First-principles data

Within r²SCAN shifted to the HSE06 gap, Sr7Hf(BO3)6 [R-3] is found to have a direct-transition absorption onset at α = 1 × 10⁴ cm⁻¹ of 6.58 eV, a theoretical offset of the absorption onset above the band gap of 0.45 eV, a direct-transition absorption onset at α = 10 × 10⁴ cm⁻¹ of 6.76 eV, an optical absorption coefficient for vertical transitions at a wavelength of 589 nm of 0.00 per μm and a maximum theoretical PV efficiency for a 0.5-micrometer-thick absorber (direct absorption only) of 0.0 %.